Simulation summary

We ran r²SCAN on a (001)-oriented Rb₃Sc₈S₁₂ surface (space group P2/m, monoclinic) and found that its specific surface energy is 0.23 J m-2.
When the (210) surface of Sc5Pt2In4 (space group Pbam) is calculated with r²SCAN, the specific surface energy is 1.39 J m-2.
We ran r²SCAN on a (210)-oriented Ni₁₆Ge₁₄BAs surface (space group Pm, monoclinic) (spin polarisation off) and found that its specific surface energy is 1.36 J m-2.
We ran r²SCAN on a (11-24)-oriented CsZnP surface (space group P6₃/mmc, hexagonal) and found that its specific surface energy is 0.34 J m-2.
When a (101)-oriented ZnAlMoO₄ surface (space group P-4m2, tetragonal) is calculated with r²SCAN (remark: may be polar), the specific surface energy is 2.11 J m-2.
We ran r²SCAN on a (001)-oriented Nb₂Ga₂GeSi surface (space group Pm, monoclinic) and found that its specific surface energy is 1.43 J m-2.
When the (103) surface of BeGa2GeAs4 (space group I-42m) is calculated with r²SCAN+rVV10, the specific surface energy is 1.08 J m-2.
When the (001) surface of CuCd2InSe4 (space group Cm) is calculated with r²SCAN+rVV10, the specific surface energy is 0.46 J m-2.
When a (012)-oriented Rb₂CaSiO₄ surface (space group Pca2₁, orthorhombic) (same orientation, cut at a different position) is calculated with r²SCAN (remark: perhaps lowered by a distortion), the specific surface energy is 0.58 J m-2.
When a (001)-oriented orthorhombic Mn₂B surface is calculated with r²SCAN, the specific surface energy is 2.78 J m-2.
When a (11-20)-oriented Ga₇Al₈SbAs₁₆ surface (space group R3m, rhombohedral) is calculated with r²SCAN, the specific surface energy is 0.66 J m-2.
We ran r²SCAN on a (001)-oriented Ru₄Zn₂Si₃ surface (space group I4/mmm, tetragonal) and found that its specific surface energy is 0.97 J m-2.